Simulation summary

Compound & Space group & Functional & Remark & Result \\
\hline
SrPo & Fm-3m & r²SCAN+rVV10 & - & Sr-projected mean phonon frequency 102 cm^-1; Po-projected mean phonon frequency 66 cm^-1 \\
CaPtSi3 & I4mm & r2SCAN & - & relative increase in electrical resistivity with temperature at 300 K 0.39 % per K; ρ(77 K) 2.9 μΩ-cm; ρ_wire (8 nm, 300 K, best of three axes) 39 μΩ-cm; current-weighted electron mean free path at 300 K 7.8 nm; Drude scattering time τ at 300 K 9.0 fs; electronic thermal conductivity from the Wiedemann–Franz law at 300 K 31 W m⁻¹ K⁻¹ \\
Li6O(PO4)Br & F-43m & r2SCAN & signs depend on the cell's orientation & ionic Pockels coefficient r41 1.54 pm/V \\
Zn3BeO4 & Pmn21 & r2SCAN & - & position of the strongest Raman peak 614 cm^-1; area percentage of the strongest Raman peak 31; Raman scattering efficiency of the most intense mode 39 ×10⁻⁹ per cm per sr; sum of the scattering efficiencies of all Raman lines 130 ×10⁻⁹ per cm per sr; average ion-clamped dielectric constant 3.83 \\